Computed values

GaAlSbAs [R3m], at 600 K | r²SCAN+rVV10 | κ<sub>L</sub>: 12 W m⁻¹ K⁻¹ | k<sub>L</sub> (no isotope scattering): 12 W m⁻¹ K⁻¹ | lattice thermal conductivity at a crystallite size of 100 nm: 6.4 W m⁻¹ K⁻¹ | lattice thermal diffusivity (D<sub>lat</sub>): 7.8 mm²/s | heat capacity at constant volume (C<sub>v</sub>): 1.57 MJ/(m³ K) | heat-capacity-weighted anharmonic phonon linewidth as a percentage of frequency: 1.1
Cu3CrSe4 [P-43m], at 300 K | DFT-r2SCAN (remark: metallic, and in good metals electrons carry most of the heat; the lattice part leaves out scattering by electrons, so may be too high) | κ<sub>L</sub>: 5.0 W m⁻¹ K⁻¹ | k<sub>L</sub> (no isotope scattering): 5.1 W m⁻¹ K⁻¹ | lattice thermal conductivity at a crystallite size of 100 nm: 2.5 W m⁻¹ K⁻¹ | lattice thermal diffusivity (D<sub>lat</sub>): 2.8 mm²/s | heat capacity at constant volume (C<sub>v</sub>): 1.78 MJ/(m³ K) | heat-capacity-weighted anharmonic phonon linewidth as a percentage of frequency: 2.1
GaSiPS [P3m1], at 300 K | r²SCAN+rVV10 | κ<sub>L</sub>: 41 W m⁻¹ K⁻¹ | k<sub>L</sub> (no isotope scattering): 43 W m⁻¹ K⁻¹ | lattice thermal conductivity at a crystallite size of 100 nm: 16 W m⁻¹ K⁻¹ | lattice thermal diffusivity (D<sub>lat</sub>): 25 mm²/s | heat capacity at constant volume (C<sub>v</sub>): 1.66 MJ/(m³ K) | heat-capacity-weighted anharmonic phonon linewidth as a percentage of frequency: 0.42
Ba4TiP4 [P-43n], at 600 K | r²SCAN+rVV10 | κ<sub>L</sub>: 1.1 W m⁻¹ K⁻¹ | k<sub>L</sub> (no isotope scattering): 1.1 W m⁻¹ K⁻¹ | lattice thermal conductivity at a crystallite size of 100 nm: 0.76 W m⁻¹ K⁻¹ | lattice thermal diffusivity (D<sub>lat</sub>): 0.83 mm²/s | heat capacity at constant volume (C<sub>v</sub>): 1.28 MJ/(m³ K) | heat-capacity-weighted anharmonic phonon linewidth as a percentage of frequency: 6.2
NiV(BO3)2 [P-1], at 600 K | r²SCAN+U | κ<sub>L</sub>: 6.7 W m⁻¹ K⁻¹ | k<sub>L</sub> (no isotope scattering): 6.8 W m⁻¹ K⁻¹ | lattice thermal conductivity at a crystallite size of 100 nm: 5.6 W m⁻¹ K⁻¹ | lattice thermal diffusivity (D<sub>lat</sub>): 1.7 mm²/s | heat capacity at constant volume (C<sub>v</sub>): 3.99 MJ/(m³ K) | heat-capacity-weighted anharmonic phonon linewidth as a percentage of frequency: 2.4
CdCl2-type nickel chloride, 600 K | r²SCAN+U+rVV10 | κ<sub>lat</sub> (a axis): 7.0 W m⁻¹ K⁻¹ | b-axis lattice thermal conductivity: 7.0 W m⁻¹ K⁻¹ | lattice thermal conductivity κ<sub>l</sub> in the c direction: 0.72 W m⁻¹ K⁻¹
orthorhombic thulium cobaltite, 600 K | r²SCAN+U | κ<sub>L</sub>: 5.0 W m⁻¹ K⁻¹ | k<sub>L</sub> (no isotope scattering): 5.0 W m⁻¹ K⁻¹ | lattice thermal conductivity at a crystallite size of 100 nm: 3.7 W m⁻¹ K⁻¹ | lattice thermal diffusivity (D<sub>lat</sub>): 1.3 mm²/s | heat capacity at constant volume (C<sub>v</sub>): 3.83 MJ/(m³ K) | heat-capacity-weighted anharmonic phonon linewidth as a percentage of frequency: 2.9
zinc metavanadate [P-1], 600 K | DFT-r2SCAN | κ<sub>lat</sub> (a axis): 2.0 W m⁻¹ K⁻¹ | b-axis lattice thermal conductivity: 2.0 W m⁻¹ K⁻¹ | lattice thermal conductivity κ<sub>l</sub> in the c direction: 2.3 W m⁻¹ K⁻¹
SrCaCo(PO<sub>4</sub>)<sub>2</sub> [P-1], 600 K | r²SCAN+U | κ<sub>lat</sub> (a axis): 1.2 W m⁻¹ K⁻¹ | b-axis lattice thermal conductivity: 1.4 W m⁻¹ K⁻¹ | lattice thermal conductivity κ<sub>l</sub> in the c direction: 1.2 W m⁻¹ K⁻¹
ZnMnIn4S8 [Cm], at 300 K | r²SCAN+rVV10 | κ<sub>L</sub>: 4.9 W m⁻¹ K⁻¹ | k<sub>L</sub> (no isotope scattering): 4.9 W m⁻¹ K⁻¹ | lattice thermal conductivity at a crystallite size of 100 nm: 3.0 W m⁻¹ K⁻¹ | lattice thermal diffusivity (D<sub>lat</sub>): 3.0 mm²/s | heat capacity at constant volume (C<sub>v</sub>): 1.64 MJ/(m³ K) | heat-capacity-weighted anharmonic phonon linewidth as a percentage of frequency: 2.2
GaSi<sub>23</sub> [Pm-3n], 300 K | DFT-r2SCAN (remark: metallic, and in good metals electrons carry most of the heat; the lattice part leaves out scattering by electrons, so may be too high) | κ<sub>L</sub>: 4.6 W m⁻¹ K⁻¹ | k<sub>L</sub> (no isotope scattering): 4.6 W m⁻¹ K⁻¹ | lattice thermal conductivity at a crystallite size of 100 nm: 3.4 W m⁻¹ K⁻¹ | lattice thermal diffusivity (D<sub>lat</sub>): 3.0 mm²/s | heat capacity at constant volume (C<sub>v</sub>): 1.54 MJ/(m³ K) | heat-capacity-weighted anharmonic phonon linewidth as a percentage of frequency: 5.3
Mg<sub>5</sub>NiO<sub>6</sub> [C2/m], 600 K | r²SCAN+U | κ<sub>lat</sub> (a axis): 13 W m⁻¹ K⁻¹ | b-axis lattice thermal conductivity: 12 W m⁻¹ K⁻¹ | lattice thermal conductivity κ<sub>l</sub> in the c direction: 13 W m⁻¹ K⁻¹
huntite-type yttrium gallium borate [R32], 600 K | DFT-r2SCAN | κ<sub>L</sub>: 2.9 W m⁻¹ K⁻¹ | k<sub>L</sub> (no isotope scattering): 2.9 W m⁻¹ K⁻¹ | lattice thermal conductivity at a crystallite size of 100 nm: 2.7 W m⁻¹ K⁻¹ | lattice thermal diffusivity (D<sub>lat</sub>): 0.79 mm²/s | heat capacity at constant volume (C<sub>v</sub>): 3.64 MJ/(m³ K) | heat-capacity-weighted anharmonic phonon linewidth as a percentage of frequency: 4.1
ordered ZnTe<sub>0.8</sub>Se<sub>0.2</sub> [P3m1], 300 K | r²SCAN+rVV10 | κ<sub>L</sub>: 9.8 W m⁻¹ K⁻¹ | k<sub>L</sub> (no isotope scattering): 10 W m⁻¹ K⁻¹ | lattice thermal conductivity at a crystallite size of 100 nm: 4.5 W m⁻¹ K⁻¹ | lattice thermal diffusivity (D<sub>lat</sub>): 6.6 mm²/s | heat capacity at constant volume (C<sub>v</sub>): 1.48 MJ/(m³ K) | heat-capacity-weighted anharmonic phonon linewidth as a percentage of frequency: 1.1
Sc<sub>7</sub>BCl<sub>12</sub> [R3], 600 K | DFT-r2SCAN | κ<sub>lat</sub> (a axis): 1.1 W m⁻¹ K⁻¹ | b-axis lattice thermal conductivity: 1.1 W m⁻¹ K⁻¹ | lattice thermal conductivity κ<sub>l</sub> in the c direction: 1.3 W m⁻¹ K⁻¹
double perovskite Sr<sub>2</sub>GdSbO<sub>6</sub>, 300 K | DFT-r2SCAN | κ<sub>L</sub>: 3.1 W m⁻¹ K⁻¹ | k<sub>L</sub> (no isotope scattering): 3.1 W m⁻¹ K⁻¹ | lattice thermal conductivity at a crystallite size of 100 nm: 2.3 W m⁻¹ K⁻¹ | lattice thermal diffusivity (D<sub>lat</sub>): 1.3 mm²/s | heat capacity at constant volume (C<sub>v</sub>): 2.36 MJ/(m³ K) | heat-capacity-weighted anharmonic phonon linewidth as a percentage of frequency: 2.7
Ca<sub>2</sub>(C<sub>2</sub>O<sub>4</sub>)Cl<sub>2</sub>·2H<sub>2</sub>O [C2/m], 300 K | DFT-r2SCAN | κ<sub>lat</sub> (a axis): 4.8 W m⁻¹ K⁻¹ | b-axis lattice thermal conductivity: 2.9 W m⁻¹ K⁻¹ | lattice thermal conductivity κ<sub>l</sub> in the c direction: 3.2 W m⁻¹ K⁻¹
mercury(II) molybdate [C2/c], 300 K | DFT-r2SCAN | κ<sub>L</sub>: 3.0 W m⁻¹ K⁻¹ | k<sub>L</sub> (no isotope scattering): 3.0 W m⁻¹ K⁻¹ | lattice thermal conductivity at a crystallite size of 100 nm: 2.2 W m⁻¹ K⁻¹ | lattice thermal diffusivity (D<sub>lat</sub>): 1.3 mm²/s | heat capacity at constant volume (C<sub>v</sub>): 2.30 MJ/(m³ K) | heat-capacity-weighted anharmonic phonon linewidth as a percentage of frequency: 2.3
YMgCuP<sub>2</sub> [P3m1], 300 K | DFT-r2SCAN | κ<sub>L</sub>: 2.4 W m⁻¹ K⁻¹ | k<sub>L</sub> (no isotope scattering): 2.5 W m⁻¹ K⁻¹ | lattice thermal conductivity at a crystallite size of 100 nm: 1.8 W m⁻¹ K⁻¹ | lattice thermal diffusivity (D<sub>lat</sub>): 1.2 mm²/s | heat capacity at constant volume (C<sub>v</sub>): 1.98 MJ/(m³ K) | heat-capacity-weighted anharmonic phonon linewidth as a percentage of frequency: 5.0
NiCo<sub>3</sub>O<sub>8</sub> [R-3m], 300 K | r²SCAN+U+rVV10 | κ<sub>lat</sub> (a axis): 210 W m⁻¹ K⁻¹ | b-axis lattice thermal conductivity: 210 W m⁻¹ K⁻¹ | lattice thermal conductivity κ<sub>l</sub> in the c direction: 6.1 W m⁻¹ K⁻¹
SrCaMnGaO<sub>5</sub> [C2], 600 K | r²SCAN+U | κ<sub>L</sub>: 2.2 W m⁻¹ K⁻¹ | k<sub>L</sub> (no isotope scattering): 2.2 W m⁻¹ K⁻¹ | lattice thermal conductivity at a crystallite size of 100 nm: 1.9 W m⁻¹ K⁻¹ | lattice thermal diffusivity (D<sub>lat</sub>): 0.72 mm²/s | heat capacity at constant volume (C<sub>v</sub>): 3.04 MJ/(m³ K) | heat-capacity-weighted anharmonic phonon linewidth as a percentage of frequency: 5.8
TlHoTe<sub>2</sub> [R-3m], 300 K | r²SCAN+rVV10 | κ<sub>L</sub>: 1.3 W m⁻¹ K⁻¹ | k<sub>L</sub> (no isotope scattering): 1.3 W m⁻¹ K⁻¹ | lattice thermal conductivity at a crystallite size of 100 nm: 1.0 W m⁻¹ K⁻¹ | lattice thermal diffusivity (D<sub>lat</sub>): 1.1 mm²/s | heat capacity at constant volume (C<sub>v</sub>): 1.21 MJ/(m³ K) | heat-capacity-weighted anharmonic phonon linewidth as a percentage of frequency: 3.1
CsSi(P2O7)F [P21], at 300 K | DFT-r2SCAN | κ<sub>lat</sub> (a axis): 3.7 W m⁻¹ K⁻¹ | b-axis lattice thermal conductivity: 1.6 W m⁻¹ K⁻¹ | lattice thermal conductivity κ<sub>l</sub> in the c direction: 0.70 W m⁻¹ K⁻¹
LaSiP<sub>3</sub> [P2<sub>1</sub>/c], 600 K | DFT-r2SCAN | κ<sub>L</sub>: 2.1 W m⁻¹ K⁻¹ | k<sub>L</sub> (no isotope scattering): 2.1 W m⁻¹ K⁻¹ | lattice thermal conductivity at a crystallite size of 100 nm: 1.5 W m⁻¹ K⁻¹ | lattice thermal diffusivity (D<sub>lat</sub>): 1.2 mm²/s | heat capacity at constant volume (C<sub>v</sub>): 1.80 MJ/(m³ K) | heat-capacity-weighted anharmonic phonon linewidth as a percentage of frequency: 2.5
CsAs<sub>3</sub>O<sub>8</sub> [C2/c], 300 K | DFT-r2SCAN | κ<sub>lat</sub> (a axis): 2.6 W m⁻¹ K⁻¹ | b-axis lattice thermal conductivity: 2.3 W m⁻¹ K⁻¹ | lattice thermal conductivity κ<sub>l</sub> in the c direction: 3.5 W m⁻¹ K⁻¹
SrVO(PO<sub>4</sub>) [C2/c], 300 K | r²SCAN+U | κ<sub>lat</sub> (a axis): 4.1 W m⁻¹ K⁻¹ | b-axis lattice thermal conductivity: 3.4 W m⁻¹ K⁻¹ | lattice thermal conductivity κ<sub>l</sub> in the c direction: 3.8 W m⁻¹ K⁻¹
high-temperature monoclinic chromium triiodide, 600 K | r²SCAN+U+rVV10 | κ<sub>L</sub>: 1.1 W m⁻¹ K⁻¹ | k<sub>L</sub> (no isotope scattering): 1.1 W m⁻¹ K⁻¹ | lattice thermal conductivity at a crystallite size of 100 nm: 0.94 W m⁻¹ K⁻¹ | lattice thermal diffusivity (D<sub>lat</sub>): 0.95 mm²/s | heat capacity at constant volume (C<sub>v</sub>): 1.19 MJ/(m³ K) | heat-capacity-weighted anharmonic phonon linewidth as a percentage of frequency: 2.6
clinopyroxene manganese metagermanate, 600 K | r²SCAN+U | κ<sub>L</sub>: 2.9 W m⁻¹ K⁻¹ | k<sub>L</sub> (no isotope scattering): 3.0 W m⁻¹ K⁻¹ | lattice thermal conductivity at a crystallite size of 100 nm: 2.4 W m⁻¹ K⁻¹ | lattice thermal diffusivity (D<sub>lat</sub>): 0.92 mm²/s | heat capacity at constant volume (C<sub>v</sub>): 3.19 MJ/(m³ K) | heat-capacity-weighted anharmonic phonon linewidth as a percentage of frequency: 4.5
MgNiO<sub>3</sub> [R-3], 600 K | r²SCAN+U | κ<sub>lat</sub> (a axis): 12 W m⁻¹ K⁻¹ | b-axis lattice thermal conductivity: 12 W m⁻¹ K⁻¹ | lattice thermal conductivity κ<sub>l</sub> in the c direction: 8.6 W m⁻¹ K⁻¹
Si<sub>2</sub>Te [Cmcm], 300 K | r²SCAN+rVV10 | κ<sub>L</sub>: 14 W m⁻¹ K⁻¹ | k<sub>L</sub> (no isotope scattering): 15 W m⁻¹ K⁻¹ | lattice thermal conductivity at a crystallite size of 100 nm: 9.5 W m⁻¹ K⁻¹ | lattice thermal diffusivity (D<sub>lat</sub>): 10 mm²/s | heat capacity at constant volume (C<sub>v</sub>): 1.38 MJ/(m³ K) | heat-capacity-weighted anharmonic phonon linewidth as a percentage of frequency: 0.76
Na3Y2ScSe6 [C2/m], at 600 K | r²SCAN+rVV10 | κ<sub>lat</sub> (a axis): 2.2 W m⁻¹ K⁻¹ | b-axis lattice thermal conductivity: 2.0 W m⁻¹ K⁻¹ | lattice thermal conductivity κ<sub>l</sub> in the c direction: 1.1 W m⁻¹ K⁻¹
BaLaCuO<sub>2</sub>(BO<sub>3</sub>) [P4bm], 300 K | DFT-r2SCAN | κ<sub>L</sub>: 2.5 W m⁻¹ K⁻¹ | k<sub>L</sub> (no isotope scattering): 2.5 W m⁻¹ K⁻¹ | lattice thermal conductivity at a crystallite size of 100 nm: 2.0 W m⁻¹ K⁻¹ | lattice thermal diffusivity (D<sub>lat</sub>): 1.0 mm²/s | heat capacity at constant volume (C<sub>v</sub>): 2.44 MJ/(m³ K) | heat-capacity-weighted anharmonic phonon linewidth as a percentage of frequency: 3.8